First-principles data

Q: What does r2SCAN give for Ti3Mn3GeSi2 (No. 189)?
A: The theoretical Eg is 0.0 eV.

Task: estimate the r2SCAN result for Mg3O2 (No. 129).
Answer: formation energy from the elements -2.4 eV per atom

Task: estimate the r2SCAN result for Sr3TaO5 (No. 123).
Answer: density ρ 5.89 g/cm3, decomposition energy (negative if stable) 193 meV atom⁻¹, E_coh 5.98 eV per atom and DOS(EF) 0.07 per eV per atom

Q: What does r2SCAN give for HfFe4P2 (No. 136)?
A: The total magnetic moment per atom is 1.3 μB/atom.

Task: estimate the r2SCAN result for YRuVO6 (Pna21).
Answer: theoretical Eg 0.4 eV

Task: estimate the r2SCAN result for AlMo3N5 (No. 26).
Answer: cell volume per atom 10 Å³ per atom

Task: estimate the HSE06 result for Mn2SiO4 (manganese orthosilicate) (No. 70).
Answer: theoretical Eg (direct) 3.74 eV, density ρ 4.25 g/cm3 and decomposition energy (negative if stable) 23 meV atom⁻¹
When Mn2SiO4 (tephroite, Pnma) is measured, the density is 4.1 g/cm³.

Q: What does r2SCAN give for KLaSi (P4/nmm)?
A: The density ρ is 2.92 g/cm3, the decomposition energy (negative if stable) is 280 meV atom⁻¹, the E_coh is 3.41 eV per atom and the DOS(EF) is 0.28 per eV per atom.

Q: What does the RPA on two polymorphs give for forsterite (magnesium orthosilicate)?
A: The change in the energy above the starting phase on going from DFT to RPA is 0.0 meV atom⁻¹ and the RPA energy relative to the starting structure is 0.0 meV atom⁻¹.

Task: estimate the r2SCAN result for Ba2NiRuTe6 (No. 4) (remark: the magnetic order is undecided).
Answer: largest site-resolved magnetic moment 0.42 μ_B, spontaneous magnetization 0.00 T, absolute spin polarisation at the Fermi level 14 % and E(lowest non-FM order) − E(FM) 0.0 meV per magnetic atom

Q: What does r2SCAN give for Cu3MoO6 (No. 14)?
A: The cell volume per atom is 13 Å³ per atom.

Task: estimate the HSE06 result for Fe3InO6 (No. 164).
Answer: theoretical Eg 2.8 eV

Task: estimate the r2SCAN result for TiMnRu2(221) (No. 225).
Answer: surface energy σ 2.7 J/m²

Task: estimate the r2SCAN result for AgCuPdO2 (P2).
Answer: density ρ 7.74 g/cm3, decomposition energy (negative if stable) 146 meV atom⁻¹ and E_coh 3.73 eV per atom

Q: What does r²SCAN+D4 give for As2Te3 (arsenic telluride) (No. 14)?
A: The formation energy from the elements is 0.0 eV per atom.
In the lab, As2Te3 (C2/m) shows a formation enthalpy of -9 kcal/mol (298 K).

Task: estimate the r²SCAN+U result for MnReF6 (No. 13).
Answer: cell volume per atom 14 Å³ per atom